Computed values

TASK predicts that a sheet of Sb1 Se2 has a work function Φ of 5.34 eV.
HSE03 gives a (001) slab of tetragonal Ti1 V3 [P4/nmm] (12.5 Å film) a work function Φ of 3.34 eV.
r²SCAN predicts that a (101) slab of tetragonal Fe1 Pt1 Ta4 [P4/mcc] (3.9 Å film) has a work function Φ of 4.16 eV.
r²SCAN predicts that a (110) film of Nb1 Pd2 Zr3 (about 10 Å thick ({110} on the underlying cubic axes), with Ni for the outermost Pd) has a work function Φ of 3.85 eV.